{"compound": "NbNi2", "space_group": "#227", "system": "titanium on the niobium site (TiNb), 1-in-8 replacement", "method": "OFR2", "electronic density of states near the Fermi level (within about 0.4 eV) [states/eV per atom]": 1.189, "spin polarization near the Fermi level [%]": 8.72}
{"compound": "Ti5Te8", "space_group": "C2/m", "method": "HSE12s", "electronic density of states near the Fermi level (within about 0.4 eV) [states/eV per atom]": 0.486}
{"compound": "ScCo2", "space_group": "#194", "method": "HSE03", "electronic density of states near the Fermi level (within about 0.4 eV) [states/eV per atom]": 0.397, "spin polarization near the Fermi level [%]": 11.25, "maximum local spin moment [Bohr magnetons]": 1.894}
{"compound": "VPt3", "space_group": "Pm-3m", "system": "Ni substituting for Pt, 1 in 24", "method": "DFT-r2SCAN", "remark": "doubtful", "electronic density of states near the Fermi level (within about 0.4 eV) [states/eV per atom]": 0.856, "spin polarization near the Fermi level [%]": 66.58, "total magnetization of the cell [Bohr magnetons]": 10.04, "maximum local spin moment [Bohr magnetons]": 1.814}
{"compound": "Ge7Si4C3", "space_group": "#8", "system": "tin on the carbon site (SnC) (site 1 of 3), 1-in-9 replacement", "method": "r2SCAN+rVV10", "electronic density of states near the Fermi level (within about 0.4 eV) [states/eV per atom]": 0.058}
{"compound": "Pt2S2SeTe", "space_group": "Cm", "system": "neutral Se vacancy (site 1 of 2), 36-atom cell", "method": "MS-PBEl", "electronic density of states near the Fermi level (within about 0.4 eV) [states/eV per atom]": 0.234}
{"compound": "Ni6PtGe4", "space_group": "P3m1", "system": "In substituting for Ge (site 1 of 4), 1 in 12", "method": "DFT-r2SCAN", "electronic density of states near the Fermi level (within about 0.4 eV) [states/eV per atom]": 0.531}
{"compound": "Co2HfSi2", "space_group": "#139", "system": "iridium on the cobalt site (IrCo), 1-in-10 replacement", "method": "r2SCAN+rVV10", "electronic density of states near the Fermi level (within about 0.4 eV) [states/eV per atom]": 0.453}